According to r2SCAN+rVV10, a single Rh adatom on the Al(100) surface (remark: the adatom is metastable, as it's lower once it enters or rearranges the surface; the adatom is partly embedded, or the surface buckles under it) has a distance to the closest Al atom at the energetically most favorable site of 2.32 Å, a height h at the preferred adsorption site, above the top atom of the clean surface of -0.15 Å and an adatom spin moment magnitude (Hirshfeld) at the preferred adsorption site of 0.00 μ_B.